## the aqueous cleavage of the Si-O bond of Si(OH)3-OH by acetic acid, 3 further explicit waters, etchant at 1 mol/L, associative path
ωB97M-V/SMD//B3LYP-D4 results
remark: this method missed its lab check; rough, as its top isn't a saddle
gas-phase electronic part of the Gibbs energy barrier at 25 °C: 30.2 kJ/mol
continuum solvation part of the Gibbs energy barrier at 25 °C: -9.6 kJ/mol
zero-point part of the Gibbs energy barrier at 25 °C: -0.4 kJ/mol
thermal enthalpy part of the Gibbs energy barrier at 25 °C: -0.9 kJ/mol
entropic (-TΔS) part of the Gibbs energy barrier at 25 °C: 50.6 kJ/mol

## the aqueous cleavage of the Ge-Si bond of Ge(SiH3)3-SiH3 (a cluster model of SiGe) by water (helped by H3PO4), 3 further explicit waters, etchant at 1 mol/L, direct path with no adduct
ωB97M-V/SMD//B3LYP-D4 results
remark: this method missed its lab check; ωB97M-V's barriers for Ge and SiGe are far above those from measured etch rates
gas-phase electronic part of the Gibbs energy barrier at 25 °C: 134.5 kJ/mol
continuum solvation part of the Gibbs energy barrier at 25 °C: 19.6 kJ/mol
zero-point part of the Gibbs energy barrier at 25 °C: -8.2 kJ/mol
thermal enthalpy part of the Gibbs energy barrier at 25 °C: 3.2 kJ/mol
entropic (-TΔS) part of the Gibbs energy barrier at 25 °C: 50.1 kJ/mol

## the aqueous cleavage of the Zr-O bond of Zr(OH)3-OZr(OH)3 (a cluster model of ZrO2) by H2O2 (keeping its O-O bond), 3 further explicit waters, etchant at 1 mol/L, a path on which the metal first binds the new group
ωB97M-V/SMD//B3LYP-D4 results
remark: this method missed its lab check; the metal has fewer neighbors than in many solids, so may react far more easily than its film; the metal may hold too few waters; ωB97M-V's barriers on metals are below measured ones; forms with a further bridge, which can be much lower, were left out
gas-phase electronic part of the Gibbs energy barrier at 25 °C: 40.0 kJ/mol
continuum solvation part of the Gibbs energy barrier at 25 °C: 13.2 kJ/mol
zero-point part of the Gibbs energy barrier at 25 °C: 1.4 kJ/mol
thermal enthalpy part of the Gibbs energy barrier at 25 °C: -1.7 kJ/mol
entropic (-TΔS) part of the Gibbs energy barrier at 25 °C: 0.8 kJ/mol

## water-only wet etch step on an oxidized Ge nitride surface (cluster GeF3-NH2, Ge-N bond hydrolyzed), 3 further explicit waters, in pure water, associative path
ωB97M-V/SMD//B3LYP-D4 results
remark: this method missed its lab check
gas-phase electronic part of the Gibbs energy barrier at 25 °C: 95.9 kJ/mol
continuum solvation part of the Gibbs energy barrier at 25 °C: -7.9 kJ/mol
zero-point part of the Gibbs energy barrier at 25 °C: -8.9 kJ/mol
thermal enthalpy part of the Gibbs energy barrier at 25 °C: -1.5 kJ/mol
entropic (-TΔS) part of the Gibbs energy barrier at 25 °C: 2.0 kJ/mol